Computed values

DFT (r2SCAN) gives the (1 1 0) surface of tetragonal Ti3Cu2 (I4/mmm) (4.3 Å slab) a surface energy σ of 1.80 J/m².
N12 gives URuSi (Pnma) (remark: doubtful: the cells may be in different spin or electronic states, so their differences needn't come from the stated change) a DOS near EF (about ±0.4 eV) of 1.611 states/eV per atom.
hybrid DFT (HSE06) gives the (1 0 0) surface of layered perovskite distrontium ruthenate (I4/mmm) (5.7 Å slab) a calculated band gap of 0.00 eV.
GAM gives a neutral Pt vacancy in Ru3Pt2 (I4/mmm) (25-atom cell, Pt-rich) an E_f of 2.81 eV.
DFT (r2SCAN) predicts that titanium incorporated on the tin sublattice in delta-AuSn (doped with 6.25% titanium) has a DOS near EF (about ±0.4 eV) of 0.383 states/eV per atom, a DOS spin polarization near EF of 13.31 %, a total spin moment per cell of 1.642 Bohr magnetons and a largest atomic spin magnetic moment of 1.191 Bohr magnetons.
hybrid DFT (HSE06) predicts that trigonal Rb2RhF6 (P-3m1) (remark: doubtful) has a calculated largest gap near EF of 2.228 eV.
hybrid DFT (HSE06) predicts that the (10-10) surface of hexagonal Zr3Ni4Si2 (P-62m) (21.8 Å slab) has a DOS near EF (about ±0.2 eV) of 0.609 states/eV per atom.
DFT (r2SCAN) gives orthorhombic Y2NiP (Amm2) a formation energy per atom of -1.08 eV/atom.
DFT (LDA) predicts that trigonal Pb2SnSTe2 (P3m1) (remark: doubtful: it includes the strain energy of another functional's geometry) has a formation energy per atom of -0.38 eV/atom.
r2SCAN+SOC gives neutral antisite titanium on the palladium sublattice in cubic Ti6PdIn (Pm-3) (32-atom simulation cell) a DOS near EF (about ±0.4 eV) of 1.329 states/eV per atom.
hybrid DFT (HSE06) predicts that Mg substituting for Ti in half-Heusler TiPtGe (F-43m) (1 in 8) has a calculated largest gap near EF of 1.206 eV and a calculated highest occupied to lowest unoccupied eigenvalue gap of 0.000 eV.
hybrid DFT (HSE06) gives germanium incorporated on the phosphorus sublattice in monoclinic iron phosphate (C2) (1 of 4 replaced) a calculated largest gap near EF of 2.651 eV, a calculated highest occupied to lowest unoccupied eigenvalue gap of 0.317 eV, a total spin moment per cell of 1 Bohr magnetons and a largest atomic spin magnetic moment of 4.176 Bohr magnetons.
DFT (r2SCAN) predicts that a neutral vacant hafnium site (site 2 of 2) in rhombohedral Hf5TiN6 (R32) (48-atom supercell, referenced to the pure elements) (remark: doubtful) has an E_f of 4.05 eV.
DFT (r2SCAN) predicts that the (11-20) surface of rhombohedral K5LiSb2 (R-3m) (11.9 Å slab) has an average nearest-neighbour interatomic distance of 3.184 Å, an extent of the slab's atomic coordinates along the surface normal of 9.885 Å and a minimum interatomic distance of 2.619 Å.
hybrid DFT (HSE06) gives the (1 1 0) surface of orthorhombic CaY2Se4 (Imma) (8.7 Å slab) an electron affinity of 3.20 eV.
hybrid DFT (HSE06) predicts that oxygen incorporated on the carbon sublattice in H-phase Ti2AlC (1 of 8 replaced) has a substitutional energy of -3.14 eV.
hybrid DFT (HSE06) gives Ni3Sn2 (R-3m) a DOS near EF (about ±0.2 eV) of 0.405 states/eV per atom.
HISS predicts that a slab cut parallel to the (010) plane of Nb3MoRu2 (approx. thickness: 13 Å, orientation: {110} (parent cubic basis), substitution: Ir for outermost Ru) has a DOS near EF (about ±0.2 eV) of 0.332 states/eV per atom.
DFT-PBEsol gives Cu substituting for Zn in ZnIn2S2Se2 (P1) (1 in 5) a substitutional energy of 1.64 eV.
r2SCAN+SOC predicts that the (110) surface of TaNb2Al (P4/mmm) (4.8 Å film) has an E_vac − EF of 4.78 eV.
rVV10 gives hexagonal SnZnTe2 (P63mc) a stiffness matrix element C33 of 35.48 GPa, a stiffness matrix element C44 of 5.12 GPa and a VRH Poisson's ratio of 0.312.
DFT (r2SCAN) gives tetragonal ScZrSi (P4/nmm) a unit-cell edge length a of 4.060 Å and a lattice constant c of 7.463 Å.
DFT (r2SCAN) gives cadmium incorporated on the germanium sublattice in cubic Cr3Ge (Pm-3n) (1 of 8 replaced) a unit-cell edge length a of 4.569 Å, an average distance from the impurity site to the 12 nearest atoms of 2.621 Å and a relative change in mean atomic volume of 1.530 %.
DFT-PBEsol gives a neutral Sn-on-In antisite (site 2 of 7) in Ag3In7Sn2 (P3m1) (36-atom cell, from the pure elements) an E_f of 0.03 eV.